cubic ZnTe (110)/orthorhombic YCrO<sub>3</sub> (100) junction | r2SCAN+rVV10 with HSE06 band edges | barrier height for holes going from ZnTe to YCrO<sub>3</sub> 1.63 eV | barrier height for electrons going from YCrO<sub>3</sub> to ZnTe -0.772 eV
Fd-3m Mg2GeO4(111) on Pbcn CaNb2O6(100) | r2SCAN+rVV10 with HSE06 band edges | barrier height for holes going from Mg<sub>2</sub>GeO<sub>4</sub> to CaNb<sub>2</sub>O<sub>6</sub> 1.14 eV | barrier height for electrons going from CaNb<sub>2</sub>O<sub>6</sub> to Mg<sub>2</sub>GeO<sub>4</sub> 1.11 eV